First-principles data

crystal, functional, nearest-neighbour Si_ads–Co_surf distance [Å], nearest-neighbor distance from adsorbate Si to surface Si [Å], nearest-neighbour H_ads–Co_surf distance [Å], nearest-neighbour C_ads–Si_surf distance [Å], longest intra-adsorbate C-C bond length [Å], intra-adsorbate C–Si bond length [Å]
cyclic surface species cyclo[C(CH2CH3)(SiH2)CHCHCHCH] on the mixed cobalt/silicon-terminated CoSi2(110) face, rev-vdW-DF2, 2.29, 2.36, 1.58, 1.94, 1.57, 1.92